Within r²SCAN, the Ti-Cu-Al compound Ti3Cu2Al4 (C2/m, monoclinic) is found to have a density of states within about 0.2 eV of the Fermi level of 0.550 states/eV per atom.

A two-dimensional crystal of BiSb2Te4 (R-3m, rhombohedral) (number of layers: 2) was studied in r2SCAN+D3(BJ), where its density of states within about 0.2 eV of the Fermi level equals 0.419 states/eV per atom.

Within mBEEF, a two-dimensional crystal of Ti3Se2 (titanium selenide) (I4/mmm, tetragonal) (number of layers: 2) is found to have a density of states within about 0.2 eV of the Fermi level of 0.407 states/eV per atom.

Within HSE06, the Fe-Co-Pt compound Fe2CoPt (I-4m2, tetragonal) is found to have a density of states within about 0.2 eV of the Fermi level of 0.513 states/eV per atom, a spin polarisation near the Fermi level of -64.30 % and a largest spin moment on one atom of 3.323 μB.

The (1 1 0) surface of BaIr8P4 (barium iridium phosphide) (I4/m, tetragonal) (t_film = 22.0 Å) was studied in HSEsol, where its density of states within about 0.2 eV of the Fermi level equals 0.294 states/eV per atom.

Within optB88-vdW, the (10-10) surface of Ta-Ru-Al compound Ta2RuAl3 (P63/mmc, hexagonal) (t_film = 8.8 Å) is found to have a density of states within about 0.2 eV of the Fermi level of 0.634 states/eV per atom.

The (0 1 0) surface of Mg-Ni-In compound MgNiIn (Pnma, orthorhombic) (t_film = 4.3 Å) was studied in rev-vdW-DF2 (remark: doubtful), where its density of states within about 0.2 eV of the Fermi level equals 0.390 states/eV per atom.

Within PBEsol, the (11-20) surface of HfZr3Sb2P2 (P3m1, trigonal) (t_film = 9.5 Å) is found to have a density of states within about 0.2 eV of the Fermi level of 0.461 states/eV per atom.

Within PBEsol, the (1 1 0) surface of Sc-Hf-Cu compound ScHfCu (I4mm, tetragonal) (t_film = 11.1 Å) is found to have a density of states within about 0.2 eV of the Fermi level of 1.027 states/eV per atom.

Within HSE06, the (0 0 1) surface of Ba4AgGe (barium silver germanide) (C2/c, monoclinic) (t_film = 12.3 Å) is found to have a density of states within about 0.2 eV of the Fermi level of 0.827 states/eV per atom.

Within PBEsol, the (1 1 0) surface of Fe-Pt-Pd compound FePt4Pd (P4/mmm, tetragonal) (t_film = 7.7 Å) is found to have a density of states within about 0.2 eV of the Fermi level of 1.305 states/eV per atom, a spin polarisation near the Fermi level of -2.99 % and a largest spin moment on one atom of 3.208 μB.

The (1 0 0) surface of Ca-Ga-Al compound CaGa3Al (I4mm, tetragonal) (t_film = 8.6 Å) was studied in r2SCAN+SOC (remark: doubtful), where its density of states within about 0.2 eV of the Fermi level equals 0.373 states/eV per atom.